Simulation summary

| Formula | Space group | Functional | Heat of formation [eV per atom] |
|---|---|---|---|
| Zr4N3 | R-3m | DFT (PBEsol) | -1.7 |